DFT results

LAK on r2SCAN geometries predicts that an In atom (neighbours O at 2.05, 2.15, 2.15, 2.17 and 2.18 Å; nearest metal Ga at 3.07 Å; 3.03 Å from the defect) at an O vacancy holding one H (charge 0; as H on metal; the missing O was bonded to 2 In, 1 Ga and 1 Zn; nearest metals Zn at 2.0 Å, Ga at 2.2 Å, In at 2.6 Å, In at 2.9 Å and Ga at 3.2 Å) in amorphous InGaZnO4 of low density (4.75 g/cm³) (remark: not checked against measurements; a learned potential made the glass; the isotropic part lacks core polarization; this form is never the stable one in HSE06) has an isotropic hyperfine interaction with the indium-115 nucleus of 48.5 MHz, a ¹¹⁵In HFCC (smallest-magnitude principal component) of 47.7 MHz, a ¹¹⁵In HFCC (intermediate-magnitude principal component) of 48.0 MHz and a ¹¹⁵In hyperfine interaction along the principal axis of strongest coupling of 49.9 MHz.